Calculated properties

Q: What does r2SCAN meta-GGA give for Ge3SnO8 (Pmmm)?
A: The lowest optical phonon frequency at Γ (imaginary shown as negative) is 112.2 cm-1, the average lattice thermal conductivity at 300 K is 24.94 W/m·K and the average lattice thermal conductivity of the isotopically pure crystal at 300 K is 25.88 W/m·K.

Task: estimate the r2SCAN meta-GGA result for Ga4N3As (P3m1) (+3% uniaxial strain along [1-100]).
Answer: mean ε_trans -0.740 %